Compound & Space group & Case & Theory & Electron effective mass [electron masses] \\
\hline
C2H12Ga2N2 & P21/c & at 8 GPa & LDA & 1.25 \\